1. Ca3S2Se (Immm): r2SCAN K0 58 GPa
2. tetragonal In2LiSbTe2 (I-4m2, No. 119), +0.75% biaxial strain in the (110) plane: r2SCAN lowest optical phonon frequency at Γ (imaginary shown as negative) 39.53 cm⁻¹
3. hexagonal RuY (P6_3/mmc, No. 194): r2SCAN ρ0λ within the basal plane 41.58 10⁻¹⁶ Ω m², ρλ along the c-axis 6.535 10⁻¹⁶ Ω m²
4. La3Cu (P4/mmm): HSE06 calculated band gap 0.0 eV
5. orthorhombic Pt5Zn (Cmmm, No. 65): LDA (remark: doubtful: it includes the strain energy of another functional's geometry) E_form -0.2 eV per atom
6. cubic ordered Mg0.875Zn0.125 (Fm-3m, No. 225): PBEsol+D3 (remark: doubtful: the k-mesh, or the interpolation on it, may be too coarse) density of states within about 0.2 eV of the Fermi energy 0.452 states/eV per atom
7. orthorhombic CaCdHf2O6 (Imm2, No. 44): DD-PBE0 calculated band gap 5.0 eV
8. monoclinic ordered PtSi0.25Ge0.75 (Cm, No. 8): PET-OMAD-S (machine-learned potential) G_VRH 40.25 GPa, VRH-averaged elastic modulus E 110.5 GPa, νH 0.372, aggregate compressional wave velocity VP 3.950 km s⁻¹, transverse wave speed cT in a polycrystalline solid 1.782 km s⁻¹, ΘD (elastic) 233.6 K
9. orthorhombic Br4Cu2LiTl (I222, No. 23): vdW-DF-C09 average electron effective mass 0.82 m0
10. In5GaP5Bi (Pmm2): PET-MAD-S 1.6 (machine-learned potential) E_form -0.3 eV per atom
11. cubic IrPTi (F-43m, No. 216): DSH calculated band gap 1.7 eV
12. RbNaAsH (P3m1): LDA calculated band gap 0.8 eV
13. trigonal BaLu2O3 (P-3m1, No. 164): r2SCAN volume per atom 15 Å³/atom
14. monoclinic N3ScW (P2_1/m, No. 11): PET-OMAD-S (machine-learned potential) volume per atom 13 Å³/atom
15. tetragonal Ni2PtSi3 (P4/mmm, No. 123): r2SCAN E_form -0.2 eV per atom
16. monoclinic GaO8PV2 (C2/m, No. 12), on the lattice of AlGaV2O8: PBEsol+DMFT largest long-lived d-shell local moment in the paramagnetic state 0.977 μ_B, largest instantaneous d-electron local moment 1.559 μ_B
17. LiNbO3-type O3PbZn (R3c, No. 161): AM05 volume per atom 12 Å³/atom
18. cubic GaIrMgTi (F-43m, No. 216): MACE-MPA-0 (machine-learned potential) G_VRH 55.01 GPa, VRH-averaged elastic modulus E 149.2 GPa, elastic stiffness constant C11 201.6 GPa, elastic stiffness constant C12 159.0 GPa, elastic stiffness constant C44 101.6 GPa, νH 0.356
19. AlBP2 (R3m): PBEsol on HSE06 bands + SOC electron mobility (directional average, 300 K) 537.8 cm²/(V s), μn (⊥ c, T = 300 K) 475.4 cm²/(V s)
20. Cu2ZnSiS2Se2 (C2): PBEsol (remark: doubtful) mean clamped-ion dielectric constant 8.893, directionally averaged long-wavelength refractive index 2.982
21. TiTaNb2Ge2 (P4mm): LDA calculated band gap 0.0 eV
22. RbTlHgS2 (P2/c): r2SCAN mean clamped-ion dielectric constant 4.618, directionally averaged long-wavelength refractive index 2.149
23. tetragonal FeNbPt2 (P4/mmm, No. 123): PET-OMat-S (machine-learned potential) volume per atom 15 Å³/atom
24. tetragonal Nb2Pt (P4/nmm, No. 129): optB88-vdW density of states within about 0.4 eV of the Fermi energy 0.823 states/eV per atom